First-principles data

* CdMg2Te4Zn(11-20) (space group R3m), 11.2 Å film: mBEEF (remark: doubtful: it includes the strain energy of another functional's geometry) E_surf 0.3 J/m2
* Ge4Pd2Pt(11-20) (space group R-3m), 9.8 Å film: PET-MAD-S 1.6 (machine-learned potential) E_surf 1.0 J/m2
* AsSr2(100) (space group I4/mmm), 9.5 Å film: optB88-vdW (remark: doubtful: it includes the strain energy of another functional's geometry) E_surf 0.5 J/m2
* CdS(010) (space group Pmmn), 6.4 Å film: DFT-PBEsol E_surf 0.3 J/m2
* AsNiS(100) (space group Pca21), 11.2 Å film: DFT-HSE06 (remark: doubtful: it includes the strain energy of another functional's geometry) E_surf 0.3 J/m2
* AsBa2BiCd(100) (space group Cmc21), 7.1 Å film: PBEsol+D3(BJ) (remark: doubtful: it includes the strain energy of another functional's geometry) E_surf 0.9 J/m2
* GaMg2PtSr(100) (space group I4mm), 4.4 Å film: r²SCAN+SOC (remark: doubtful: it includes the strain energy of another functional's geometry) E_surf 0.9 J/m2
* FrAgS (space group Cmcm), (100) surface, 10.7 Å film: DFT (LDA) (remark: doubtful: it includes the strain energy of another functional's geometry) E_surf 0.2 J/m2